Computed values

According to r²SCAN shifted to the HSE06 gap, YIrF7 (P21/c) has a calculated onset–gap separation (E$_{onset}$ − E$_{gap}$) of 0.00 eV, a direct absorption edge (α = 10 μm⁻¹) of 2.27 eV, an absorption coefficient at 589 nm from direct transitions of 0.00 per μm and an ideal solar conversion efficiency of a 0.5 micron thick PV cell without phonon-assisted absorption of 8.9 %. According to r²SCAN shifted to the HSE06 gap, Ag$_3$O$_2$(CO$_3$)$_2$ (#14) has a calculated onset–gap separation (E$_{onset}$ − E$_{gap}$) of 0.29 eV, a direct absorption edge (α = 10 μm⁻¹) of 1.23 eV, an absorption coefficient at 589 nm from direct transitions of 2.8 per μm and an ideal solar conversion efficiency of a 0.5 micron thick PV cell without phonon-assisted absorption of 22.7 %. According to r²SCAN shifted to the HSE06 gap + spin-orbit coupling, CdAt2 (P-3m1) has a calculated onset–gap separation (E$_{onset}$ − E$_{gap}$) of 0.25 eV, a direct absorption edge (α = 10 μm⁻¹) of 2.35 eV, an absorption coefficient at 589 nm from direct transitions of 4.7 per μm and an ideal solar conversion efficiency of a 0.5 micron thick PV cell without phonon-assisted absorption of 24.6 %. According to r²SCAN shifted to the HSE06 gap + spin-orbit coupling, the barium calcium telluride BaCa$_4$Te$_5$ (#12) has a calculated onset–gap separation (E$_{onset}$ − E$_{gap}$) of 0.90 eV, a direct absorption edge (α = 10 μm⁻¹) of 3.19 eV, an absorption coefficient at 589 nm from direct transitions of 0.00 per μm and an ideal solar conversion efficiency of a 0.5 micron thick PV cell without phonon-assisted absorption of 4.5 %. At the r²SCAN+rVV10 shifted to the HSE06 gap level, KIn2GaBr4 (P2/m) shows a calculated onset–gap separation (E$_{onset}$ − E$_{gap}$) of 0.10 eV, a direct absorption edge (α = 10 μm⁻¹) of 3.18 eV, an absorption coefficient at 589 nm from direct transitions of 0.00 per μm and an ideal solar conversion efficiency of a 0.5 micron thick PV cell without phonon-assisted absorption of 17.0 %. At the r²SCAN+rVV10 shifted to the HSE06 gap level, PbIn$_2$Br$_2$Cl$_2$ (#12) shows a calculated onset–gap separation (E$_{onset}$ − E$_{gap}$) of 0.18 eV, a direct absorption edge (α = 10 μm⁻¹) of 3.36 eV, an absorption coefficient at 589 nm from direct transitions of 0.00 per μm and an ideal solar conversion efficiency of a 0.5 micron thick PV cell without phonon-assisted absorption of 12.2 %. According to r²SCAN+U shifted to the HSE06 gap, Ba8FeNb6O24 (C2/m) has a calculated onset–gap separation (E$_{onset}$ − E$_{gap}$) of 0.32 eV, a direct absorption edge (α = 10 μm⁻¹) of 4.40 eV, an absorption coefficient at 589 nm from direct transitions of 0.00 per μm and an ideal solar conversion efficiency of a 0.5 micron thick PV cell without phonon-assisted absorption of 12.3 %. At the r²SCAN+rVV10 shifted to the HSE06 gap level, Ag$_6$Br$_5$Cl (#156) shows a calculated onset–gap separation (E$_{onset}$ − E$_{gap}$) of 0.12 eV, a direct absorption edge (α = 10 μm⁻¹) of 4.23 eV, an absorption coefficient at 589 nm from direct transitions of 0.00 per μm and an ideal solar conversion efficiency of a 0.5 micron thick PV cell without phonon-assisted absorption of 12.7 %. At the r²SCAN+rVV10 shifted to the HSE06 gap level, the lithium lead yttrium selenide LiPb$_2$YSe$_4$ (#10) shows a calculated onset–gap separation (E$_{onset}$ − E$_{gap}$) of 0.82 eV, a direct absorption edge (α = 10 μm⁻¹) of 2.81 eV, an absorption coefficient at 589 nm from direct transitions of 0.35 per μm and an ideal solar conversion efficiency of a 0.5 micron thick PV cell without phonon-assisted absorption of 12.8 %. At the r²SCAN shifted to the HSE06 gap level, the barium ruthenium oxide BaRu$_2$O$_6$ (#162) shows a calculated onset–gap separation (E$_{onset}$ − E$_{gap}$) of 0.17 eV, a direct absorption edge (α = 10 μm⁻¹) of 2.74 eV, an absorption coefficient at 589 nm from direct transitions of 0.00 per μm and an ideal solar conversion efficiency of a 0.5 micron thick PV cell without phonon-assisted absorption of 13.7 %. At the r²SCAN+U shifted to the HSE06 gap level, AgNi2AsO6 (R3) shows a calculated onset–gap separation (E$_{onset}$ − E$_{gap}$) of 0.02 eV, a direct absorption edge (α = 10 μm⁻¹) of 1.25 eV, an absorption coefficient at 589 nm from direct transitions of 57 per μm and an ideal solar conversion efficiency of a 0.5 micron thick PV cell without phonon-assisted absorption of 32.6 %. According to r²SCAN+rVV10 shifted to the HSE06 gap, C$_6$H$_{16}$Cl$_2$CuN$_8$O$_2$S$_2$ (#14) has a calculated onset–gap separation (E$_{onset}$ − E$_{gap}$) of 0.09 eV, a direct absorption edge (α = 10 μm⁻¹) of 3.75 eV, an absorption coefficient at 589 nm from direct transitions of 0.00 per μm and an ideal solar conversion efficiency of a 0.5 micron thick PV cell without phonon-assisted absorption of 4.6 %. According to r²SCAN+rVV10 shifted to the HSE06 gap, Ca3AlP3 (P-1) has a calculated onset–gap separation (E$_{onset}$ − E$_{gap}$) of 0.21 eV, a direct absorption edge (α = 10 μm⁻¹) of 2.89 eV, an absorption coefficient at 589 nm from direct transitions of 0.00 per μm and an ideal solar conversion efficiency of a 0.5 micron thick PV cell without phonon-assisted absorption of 10.1 %. At the r²SCAN shifted to the HSE06 gap level, the copper scandium sulfide CuScS$_2$ (#12) shows a calculated onset–gap separation (E$_{onset}$ − E$_{gap}$) of 0.53 eV, a direct absorption edge (α = 10 μm⁻¹) of 2.66 eV, an absorption coefficient at 589 nm from direct transitions of 0.15 per μm and an ideal solar conversion efficiency of a 0.5 micron thick PV cell without phonon-assisted absorption of 12.8 %. According to r²SCAN+rVV10 shifted to the HSE06 gap, ZrHSeBr (#160) has a calculated onset–gap separation (E$_{onset}$ − E$_{gap}$) of 0.26 eV, a direct absorption edge (α = 10 μm⁻¹) of 2.77 eV, an absorption coefficient at 589 nm from direct transitions of 0.00 per μm and an ideal solar conversion efficiency of a 0.5 micron thick PV cell without phonon-assisted absorption of 7.5 %. According to r²SCAN+rVV10 shifted to the HSE06 gap, the francium rubidium platinum oxide FrRb$_2$PtO$_2$ (#58) has a calculated onset–gap separation (E$_{onset}$ − E$_{gap}$) of 0.07 eV, a direct absorption edge (α = 10 μm⁻¹) of 1.79 eV, an absorption coefficient at 589 nm from direct transitions of 0.44 per μm and an ideal solar conversion efficiency of a 0.5 micron thick PV cell without phonon-assisted absorption of 10.4 %. According to r²SCAN shifted to the HSE06 gap, LiGd$_2$AsS$_2$ (#71) has a calculated onset–gap separation (E$_{onset}$ − E$_{gap}$) of 0.57 eV, a direct absorption edge (α = 10 μm⁻¹) of 2.13 eV and an ideal solar conversion efficiency of a 0.5 micron thick PV cell without phonon-assisted absorption of 16.0 %. According to r²SCAN+rVV10 shifted to the HSE06 gap, the cesium iron selenide CsFe$_2$Se$_3$ (#63) has a calculated onset–gap separation (E$_{onset}$ − E$_{gap}$) of 0.19 eV, a direct absorption edge (α = 10 μm⁻¹) of 2.37 eV, an absorption coefficient at 589 nm from direct transitions of 0.00 per μm and an ideal solar conversion efficiency of a 0.5 micron thick PV cell without phonon-assisted absorption of 15.4 %. According to r²SCAN+rVV10 shifted to the HSE06 gap, Ba3AsN (Pnma) has a calculated onset–gap separation (E$_{onset}$ − E$_{gap}$) of 0.67 eV, a direct absorption edge (α = 10 μm⁻¹) of 2.55 eV, an absorption coefficient at 589 nm from direct transitions of 3.3 per μm and an ideal solar conversion efficiency of a 0.5 micron thick PV cell without phonon-assisted absorption of 17.1 %. At the r²SCAN shifted to the HSE06 gap level, the zinc gallium aluminum selenide ZnGaAlSe$_4$ (#82) shows a calculated onset–gap separation (E$_{onset}$ − E$_{gap}$) of 0.07 eV, a direct absorption edge (α = 10 μm⁻¹) of 3.47 eV, an absorption coefficient at 589 nm from direct transitions of 0.00 per μm and an ideal solar conversion efficiency of a 0.5 micron thick PV cell without phonon-assisted absorption of 10.1 %. According to r²SCAN+U shifted to the HSE06 gap, the sodium lithium nickel chloride Na$_2$LiNiCl$_6$ (#1) has a calculated onset–gap separation (E$_{onset}$ − E$_{gap}$) of 0.10 eV, a direct absorption edge (α = 10 μm⁻¹) of 1.40 eV and an ideal solar conversion efficiency of a 0.5 micron thick PV cell without phonon-assisted absorption of 29.8 %. At the r²SCAN+rVV10 shifted to the HSE06 gap level, K3Dy3PaS8 (R-3m) (remark: 4f levels left out) shows a calculated onset–gap separation (E$_{onset}$ − E$_{gap}$) of 0.17 eV, a direct absorption edge (α = 10 μm⁻¹) of 4.63 eV, an absorption coefficient at 589 nm from direct transitions of 2.1 per μm and an ideal solar conversion efficiency of a 0.5 micron thick PV cell without phonon-assisted absorption of 16.1 %. According to r²SCAN shifted to the HSE06 gap, Ce4NpS10 (I4/m) has a calculated onset–gap separation (E$_{onset}$ − E$_{gap}$) of 0.09 eV, a direct absorption edge (α = 10 μm⁻¹) of 1.97 eV, an absorption coefficient at 589 nm from direct transitions of 30 per μm and an ideal solar conversion efficiency of a 0.5 micron thick PV cell without phonon-assisted absorption of 25.4 %. At the r²SCAN shifted to the HSE06 gap level, the cesium strontium plutonium oxide Cs$_2$Sr$_2$PuO$_6$ (#12) shows a calculated onset–gap separation (E$_{onset}$ − E$_{gap}$) of 0.04 eV, a direct absorption edge (α = 10 μm⁻¹) of 4.16 eV, an absorption coefficient at 589 nm from direct transitions of 0.00 per μm and an ideal solar conversion efficiency of a 0.5 micron thick PV cell without phonon-assisted absorption of 3.2 %.